{"compound": "monoclinic ZrO2", "space_group": "P21/c", "system": "vacancy of O, in its lowest form at each charge", "method": "DD-r²SCAN", "remark": "the supercell may bias an open shell's anisotropy; not checked against measurements", "lowest principal value of the elastic dipole (positive if it expands the crystal) (charge +1, Fermi level at the valence band top) [eV]": -4.1, "middle principal value of the elastic dipole (positive if it expands the crystal) (charge +1, Fermi level at the valence band top) [eV]": -1.4, "highest principal value of the elastic dipole (positive if it expands the crystal) (charge +1, Fermi level at the valence band top) [eV]": 0.2}
{"compound": "an isolated pair of neutral Be and V atoms", "system": "lowest electronic state found", "method": "scalar-relativistic r²SCAN", "highest occupied orbital energy (0.7 Å apart) [eV]": -2.71, "highest occupied orbital energy (0.8 Å apart) [eV]": -2.98, "highest occupied orbital energy (0.9 Å apart) [eV]": -3.33, "highest occupied orbital energy (1 Å apart) [eV]": -3.70, "highest occupied orbital energy (1.1 Å apart) [eV]": -4.07, "highest occupied orbital energy (1.2 Å apart) [eV]": -4.41}
{"compound": "gaseous GaCl(OH)", "system": "name: chloro(hydroxo)gallium", "method": "ωB97M-V//ωB97X-D3(BJ)", "change in the cation's energy on relaxing from the neutral's geometry [eV]": -1.13, "change in the anion's energy on relaxing from the neutral's geometry [eV]": -0.70}
{"compound": "Cl/Si(100)-(2×1) (1 ML, one Cl per dimer atom)", "system": "C atom (in C4H8O; bonded to 2 H and 2 C; one of 2 alike) of reacted butanal (inserted into a surface Si-Si bond), at a coverage of 0.85/nm²", "method": "r²SCAN on r²SCAN+rVV10 geometries", "remark": "other products may be lower", "Bader charge of C (ground state) [e]": 0.03, "Bader charge of C (with the core hole, counting its charge) [e]": -1.09, "adsorbate's gain of Bader electrons with the core hole (which overstates the charge transfer)": 0.16, "range of the initial-state C 1s shifts over the like atoms (highest less lowest) [eV]": 0.31}
{"compound": "amorphous 5:1:3 indium-gallium-zinc oxide", "system": "Zn atom (bonded to 5 O; to 6 O without the defect; 3.69 Å from the defect) at interstitial H (charge -1; as a hydroxyl; nearest metals In at 2.5 Å, In at 2.6 Å, In at 2.6 Å, In at 2.7 Å and Zn at 3.4 Å)", "method": "DFT-r2SCAN", "remark": "such values missed their lab check; a learned potential made the glass; it may ionize in a larger cell; metals trap two of the electrons, and in HSE06 such forms are almost never as stable as charge +1; includes a lasting rearrangement of the glass", "quadrupole coupling C_Q of ⁶⁷Zn [MHz]": 23.7, "field-gradient asymmetry η": 0.62}
{"compound": "reaction ZnH2(g) → ZnH(g) + H(g)", "method": "PBE0-D3(BJ)//ωB97X-D3(BJ)", "remark": "not checked against measurements", "bond dissociation energy at 0 K [eV]": 3.20}
{"compound": "amorphous Al2O3 with 7.2 OH per nm²", "system": "H2 adsorbed on a full inhibitor layer of pivalic acid (bound by tBuCOOH + OH* → C5H9O2* + H2O; 3.6 per nm²), 1.11 nm² cell", "method": "transition-state theory on rev-vdW-DF2//r²SCAN+rVV10", "remark": "r2SCAN+rVV10 missed its lab check on layers' densities and losses; one patch of a glass that a learned potential made; the slab has a lower form", "log10 of the rate constant of molecular desorption in s⁻¹ (150 °C)": 12.4, "log10 of the rate constant of molecular desorption in s⁻¹ (250 °C)": 12.3, "log10 of the rate constant of molecular desorption in s⁻¹ (350 °C)": 12.3, "log10 of the rate constant of molecular desorption in s⁻¹ (450 °C)": 12.2}
{"compound": "GaN", "system": "gallium on the nitrogen site, net spin moment: 2 μB for charge 0, 1 μB for charge -1", "method": "DFT-r2SCAN", "remark": "such energies were too low in their lab check", "vertical photoionization energy (electron release from charge -1) [eV]": 0.78, "vertical emission energy if radiative (hole capture at charge -1) [eV]": 1.58}
{"compound": "TaN(100) (cubic, clean, distorted)", "system": "C atom (in CO; bonded to O, and to N of the surface) of reacted CO (turned into CNO (with N from the slab, on Ta)), at a coverage of 0.65/nm²", "method": "r²SCAN+rVV10", "remark": "the thin slab distorts; the surface is metastable, as it has a lower form; includes a rearrangement of the slab; other products may be lower", "bond length C-O [Å]": 1.21, "bond length C-N (to the surface) [Å]": 1.19, "height above the adsorbate-free surface's top heavy atom [Å]": 1.7}
{"compound": "unmodified ruthenium (0001)", "system": "ordered monolayer of the amine C12H27N (R-NH2 → RNH2*, R = dodecyl), coverage 3.97 molecules nm⁻², 1 per surface cell", "method": "rev-vdW-DF2", "remark": "not checked against measurements", "reaction energy per molecule (from the uncoated surface and the gas, negative if favourable) [eV]": -2.07, "reaction energy per area (from the uncoated surface and the gas, negative if favourable) [eV/nm²]": -8.2, "work function of the uncoated surface [eV]": 5.34}
{"compound": "Al_2 on clean InP(110)", "system": "lowest-energy structure found, unreacted with the surface", "method": "DFT-PBEsol", "remark": "the same calculation in r2SCAN+rVV10 missed its lab check; the flat form isn't level", "energy per atom relative to the bulk metal [eV]": 0.99, "binding energy per atom against free atoms (positive if bound) [eV]": 2.82}
{"compound": "wurtzite AlN", "space_group": "P63mc", "system": "P on Al's site, charge -2, P relaxed off the site, no free-carrier scattering, averaged over directions", "method": "r²SCAN + T-matrix and Boltzmann transport", "remark": "this method missed its lab check on dopants that give free carriers; the defect's scattering is probably a little low", "threshold defect concentration (lowering the lattice thermal conductivity at 300 K by 10%) [cm⁻³]": 2e+18, "threshold defect concentration (lowering the lattice thermal conductivity at 300 K by 50%) [cm⁻³]": 2.9e+19}
{"compound": "bare monoclinic HfO2(001)", "system": "surface Hf atom (bonded to 4 O, and to F of the adsorbate; 0.8 Å below the adsorbate-free surface's top heavy atom) beside reacted HF (split into F (on Hf) and H (on O)), coverage 0.95 per nm²", "method": "PBEsol ΔSCF on r²SCAN+rVV10 geometries", "remark": "its lab check passed, but had no case like this; the surface is metastable, as it has a lower form; its calibration, in a metal, may not carry over; other products may be lower; less sure for a transition metal in a compound", "core-level Hf 4f7/2 binding energy (from the vacuum level of the adsorbate-free surface, calibrated to one measured line) [eV]": 21.78}
{"compound": "amorphous 1:2:1 indium-gallium-zinc oxide", "system": "H atom (no metal; nearest O at 2.10 and 2.52 Å) with the most spin in its sphere at interstitial H (charge 0; as unbonded H; nearest metals Zn at 2.3 Å, Ga at 2.5 Å, Zn at 2.7 Å, Ga at 2.7 Å and In at 2.7 Å)", "method": "HSE06 on r²SCAN geometries", "remark": "a learned potential made the glass; this form is never the stable one in HSE06", "net s spin on the atom (in its PAW sphere) [electrons]": 0.334}
{"compound": "gas-phase dissociation HfCpH3 → HfCpH2 + H", "method": "CCSD(T)//ωB97X-D3(BJ)", "remark": "not checked against measurements", "bond dissociation energy at 0 K [eV]": 3.36}
{"compound": "reaction Si(CH3)(N(C(CH3)(NCH3))(CH3))* → SiN(C(CH3)(NCH3))(CH3)* + CH3* on Cu(111)", "method": "harmonic transition-state theory on r²SCAN+rVV10//rev-vdW-DF2", "remark": "the same calculation in rev-vdW-DF2 missed its lab check on barriers", "log10 of the forward rate constant in s⁻¹ (200 °C)": -2.7, "log10 of the forward rate constant in s⁻¹ (300 °C)": -0.1, "log10 of the forward rate constant in s⁻¹ (400 °C)": 1.8, "log10 of the backward rate constant in s⁻¹ (300 °C, per site at unit coverages)": 6.6}